Computed values

| crystal | system | theory | remark | result |
|---|---|---|---|---|
| a-HfO2/a-In3GaZn2O8 stack | O atom (bonded to 1 H at 0.99 Å, 1 Zn at 2.13 Å, 1 Hf at 2.20 Å and 1 In at 2.37 Å; bonded to the added H; 0.6 Å into the amorphous In3GaZn2O8 from the interface) at an O vacancy with added H (charge +3; 1.1 Å into the amorphous In3GaZn2O8 from the interface) in a stack | PBEsol ΔSCF on HSE06 geometries | atoms' shifts narrowly missed their lab check; one small model of the interface; includes a wider rearrangement of the stack; atoms move off their sites; the passivant doesn't stay bonded at the defect | oxygen 1s binding energy minus its average over the interior of the amorphous In3GaZn2O8 lacking the defect 1.70 eV; initial-state component of the O 1s binding-energy shift, referenced to the average peak position inside the pristine a-In3GaZn2O8 1.23 eV; core-hole relaxation contribution to the O 1s chemical shift vs. the defect-free a-In3GaZn2O8 interior average 0.47 eV |
| monoclinic ZrO2 | complex formed by substitutional Cl on the O site and substitutional La on the Zr site, charge 0, on the O site with 3 Zr at 2.05 to 2.16 Å, atom: O with 2 Zr at 1.98 to 2.14 Å and 1 La at 2.25 Å, 2.2 Å from the defect | HSE06 ΔSCF on r²SCAN geometries | such values missed their lab check | O 1s binding energy shift with respect to the corresponding site in the pristine bulk -0.29 eV; O 1s core-level binding energy shift relative to the average over O sites in the perfect crystal -0.54 eV |
| a-In–Ga–Zn–O with cation ratio In:Ga:Zn = 1:3:2 | O atom (of a hydroxyl; neighbours Ga at 1.87 Å (which has 4 O), In at 2.20 Å (5 O); H at 0.975 Å; 0.97 Å from the defect) at interstitial H (charge +1; as a hydroxyl; nearest metals Ga at 2.4 Å, In at 2.6 Å, Ga at 2.7 Å, Zn at 2.9 Å and Ga at 3.2 Å) | r²SCAN ΔSCF | a learned potential made the glass; without the cell's charged background, about 0.2 eV higher per unit of positive charge | oxygen 1s core-level binding energy minus its mean value in the film without defects 1.63 eV |
| amorphous In2O3 | random atom, defect-free | r²SCAN ΔSCF | not checked against measurements; a learned potential made the glass | O 1s binding energy minus its mean over O atoms in the defect-free film, highest of 56 sites 0.77 eV; 1σ width of the O 1s core-level shift (CLS) distribution for 56 sites 0.34 eV; avg. ΔBE(O 1s) (19 sites bonded to 3 In, vs. mean O BE of the defect-free film) -0.25 eV; avg. ΔBE(O 1s) (37 sites bonded to 4 In, vs. mean O BE of the defect-free film) 0.16 eV |